crystal  symmetry  system  theory  remark  result
adsorbed Au monomer at a type-B step (triangular microfacet) on Ti(0001)  -  -  r²SCAN+rVV10  this method missed its lab check on barriers; the program warned about an electronic state  hopping barrier on the upper terrace 0.124 eV; Ehrlich-Schwoebel barrier by a hop (descent saddle less terrace saddle) 0.415 eV; Ehrlich-Schwoebel barrier by exchange (descent saddle less terrace saddle) 0.095 eV
a-InGaO (In:Ga = 1:5)  -  O atom (bonded to 3 Ga; 3.05 Å from the defect) at an O vacancy (charge 0; the missing O was bonded to 1 In and 2 Ga; nearest metals Ga at 1.3 Å, Ga at 1.4 Å, In at 2.6 Å, Ga at 3.3 Å and In at 3.7 Å)  HSE06 on r²SCAN geometries  such values missed their lab check; a learned potential made the glass  quadrupole coupling C_Q of ¹⁷O 5.88 MHz
OH-terminated m-HfO2(001) (7.6 bridging OH nm⁻²)  -  Si atom (in Cl5Si2; bonded to 2 Cl and Si, and to 3 O of the surface) of the adsorbed product of the step O-H* + Si2Cl6 → O-Si(SiCl3)Cl2* + HCl (SiCl3 = trichlorosilyl), coverage = 0.95/nm2  r²SCAN+rVV10  the product may have lower forms  shortest bond length Si-Cl 2.23 Å; longest bond length Si-Cl 2.27 Å; bond length Si-Si 2.39 Å; shortest bond length Si-O (to the surface) 1.72 Å; longest bond length Si-O (to the surface) 1.85 Å; height above the adsorbate-free surface's top heavy atom 0.7 Å
an O vacancy in amorphous In-Ga-Zn oxide (In:Ga:Zn = 3:1:2)  -  168-atom sample no. 4  HSE06 (relaxed in HSE06) + transition-state theory with r²SCAN prefactors  a learned potential made the glass; not checked against measurements; corrected for the glass's own relaxation  log10 of the diffusivity's Arrhenius prefactor in cm²/s (charge +2, 100 to 400 °C) -0.1
deposition of solid W from one WF6(g) and 2 (CH3)2NNH2(g), releasing 2 CH3NCH2(g), N2(g) and 6 HF(g)  -  -  r²SCAN+rVV10//rev-vdW-DF2  this method missed its lab check, putting depositions too far uphill  electronic reaction energy 4.40 eV; reaction free energy with each gas at 1 bar (200 °C) -0.28 eV; reaction free energy with each gas at 1 bar (300 °C) -1.16 eV; reaction free energy with each gas at 1 bar (400 °C) -2.05 eV
clean monoclinic ZrO2(-111) surface  -  C atom (in C4H9S; bonded to 3 H and C) of reacted BuSH (split into C4H9S (on Zr) and H (on O)), coverage = 0.75/nm2  HSE06 ΔSCF on r²SCAN+rVV10 geometries  its lab check passed, but had no case like this; other products may be lower  core-level C 1s binding energy (from the vacuum level of the adsorbate-free surface, calibrated to one measured line) 289.90 eV
cubic SrTiO3  Pm-3m  Ca_Ti center  r²SCAN with HSE06 band edges  a further charge may be stable  highest stable charge 0.00 e; lowest stable charge -2 e
Si(100)-(2×1):Cl with Cl–Si–Si–Cl dimers  -  surface Cl atom (bonded to Ta of the adsorbate; 2.2 Å above the adsorbate-free surface's top heavy atom) beside reacted TaF5 (turned into ClF5Ta (with Cl from the slab, on Si)), coverage = 0.85/nm2  HSE06 ΔSCF on r²SCAN+rVV10 geometries  its lab check passed, but had no case like this; other products may be lower  core-level Cl 2p3/2 binding energy (from the vacuum level of the adsorbate-free surface, calibrated to one measured line) 204.56 eV